DFT results

r2SCAN gives the AlNbCN (112̄0) surface [#156] (6.4 Å film) a surface energy per unit area of 1.60 J/m^2.